According to HSE06 hybrid DFT, B substituting for Ga (B<sub>Ga</sub>) (site 1 of 3) in In<sub>3</sub>Ga<sub>3</sub>PSb<sub>5</sub> in Cm, monoclinic (dopant: B, 11.1%) has a cell parameter a of 14.41 Å, a b-axis lattice constant of 4.368 Å, a c-axis length of 12.39 Å, a mean dopant–neighbour distance over the 4 closest atoms of 2.280 Å and a relative change in mean atomic volume of -2.627 %.
According to HISS, Ta substituting for Hf (Ta<sub>Hf</sub>) in HfTiNi<sub>2</sub>Ge<sub>4</sub> in P4mm, tetragonal (substituted fraction x = 1/4) has an electronic density of states near the Fermi level (within about 0.4 eV) of 0.451 states/eV per atom.
At the DFT-LDA level, B substituting for Ge (B<sub>Ge</sub>) in tetragonal GeO<sub>2</sub> (dopant: B, 25%) (remark: doubtful: the moment doesn't fit the electron count, so bands are partly filled on this k-mesh) shows a total spin moment m<sub>s</sub> of the cell of 0.819 Bohr magnetons and a largest atomic spin magnetic moment of 0.165 Bohr magnetons.
According to optPBE-vdW, PtNi<sub>5</sub>(110) surface in P4/mmm, tetragonal (film thickness 3.6 Å) (remark: doubtful: it includes the strain energy of another functional's geometry) has a γ<sub>surf</sub> of 2.1 J m⁻².
According to r2SCAN meta-GGA, Cu<sub>2</sub>GeTe<sub>3</sub>(010) surface in Imm2, orthorhombic (film thickness 12.6 Å) has a ⟨d<sub>NN</sub>⟩ of 2.527 Å, a geometric slab thickness excluding atomic radii of 10.84 Å and a minimum nearest-neighbour distance of 2.490 Å.
At the PET-OMAD-S (machine-learned potential) level, ordered AlP<sub>0.5</sub>As<sub>0.5</sub> in P-6m2, hexagonal shows an incompressibility of 90 GPa.
According to HSE06@PBE, a 2D slab of SnGeSSe in P2<sub>1</sub>/m, monoclinic (1 layer thick) has a computed bandgap energy of 1.4 eV.
According to r2SCAN+rVV10, Ni substituting for Au (Ni<sub>Au</sub>) in AuI in Fddd, orthorhombic (substituted fraction x = 1/16) has a cell parameter a of 8.841 Å, a b-axis lattice constant of 9.473 Å, a c-axis length of 13.00 Å, a mean dopant–neighbour distance over the 2 closest atoms of 2.458 Å and a relative change in mean atomic volume of -1.048 %.
According to SevenNet-l3i5 (machine-learned potential), a neutral Cu vacancy (V<sub>Cu</sub>) (6-fold site) in ScCu<sub>9</sub>Al<sub>2</sub> in C2/m, monoclinic (36-atom simulation cell, with respect to the elemental phases) has a formation energy of 0.2 eV.
According to HSE06 hybrid DFT, a neutral Sn-on-In antisite defect (Sn<sub>In</sub>) (site 3 of 4) in In<sub>9</sub>SnBi<sub>2</sub> in P4/mmm, tetragonal (24-atom host supercell) has an electronic density of states near the Fermi level (within about 0.4 eV) of 0.453 states/eV per atom.
According to GAM, BaZnSn(11-20) surface in P6<sub>3</sub>/mmc, hexagonal (film thickness 9.3 Å) has an IP of 3.1 eV.
At the PET-MAD-S 1.6 (machine-learned potential) level, V2W3Sn in Cmmm shows an incompressibility of 215 GPa.
According to r2SCAN+rVV10+SOC, Ti<sub>3</sub>Ru in Cmcm, orthorhombic has an electronic density of states near the Fermi level (within about 0.2 eV) of 0.879 states/eV per atom.
At the PET-OMat-S (machine-learned potential) level, Cu9AlIn2 in Immm shows an enthalpy of mixing ΔH<sub>mix</sub> from the Fm-3m end members Cu<sub>3</sub>Al and Cu<sub>3</sub>In of -1.825 meV atom⁻¹.
At the SCAN+rVV10 level, LaNbO<sub>4</sub> in Cmc2<sub>1</sub>, orthorhombic (remark: doubtful: it includes the strain energy of another functional's geometry) shows a formation energy from the elements of -3.5 eV atom⁻¹.
According to r2SCAN meta-GGA, Ga substituting for Sn (Ga<sub>Sn</sub>) (8-fold site) in Sr<sub>2</sub>AgSn<sub>5</sub> in I4mm, tetragonal (substituted fraction x = 1/20) has a cell parameter a of 6.590 Å, a c-axis length of 10.93 Å, a mean dopant–neighbour distance over the 8 closest atoms of 3.126 Å and a relative change in mean atomic volume of -0.518 %.